Calculated properties

Q: What does PET-OMat-S (machine-learned potential) give for ZrAuIn (P6₃mc, #186) (remark: without LO-TO splitting)?
A: The highest-frequency Γ mode without LO–TO splitting is 176 1/cm.

Q: What does optB88-vdW give for RuPtAl₂ (P4/mmm, #123)?
A: The volume per atom is 13.9 Å^3/atom.